Calculated properties

La2Rh3Ge (lanthanum rhodium germanide) in #194, (10-10)-oriented surface, film 9.7 angstroms in thickness / HISS / density of states within about 0.2 eV of the Fermi level 0.457 states/eV per atom
Ca-Mg-Au-In compound CaMgAu4In2 in #166, (11-20)-oriented surface, film 9.5 angstroms in thickness / HSE / density of states within about 0.2 eV of the Fermi level 0.294 states/eV per atom